First-principles data

We ran PBEsol+SOC on Sr3InO (space group Pm-3m) and found that its calculated energy gap is 0.00 eV.

We ran r2SCAN on Ca1 Hf1 Na2 Te4 (space group P2/m, No. 10) and found that its calculated energy gap is 0.57 eV.

When Au5 Sr1 (space group P6/mmm, No. 191) (in the SrPt5 lattice) is calculated with HSE06, the calculated energy gap is 0.00 eV.

When ZrAgZn2 (space group F-43m) is calculated with HSE06, the calculated energy gap is 0.00 eV.